Computed values

Crystal  Method  Remark  E_seg relative to the most stable bulk Mo site (negative = bound) [eV]
Si diffusion along the Σ17 (530)[001] symmetric tilt grain boundary in bcc Mo  DFT (r2SCAN)  this method missed its lab check  -0.63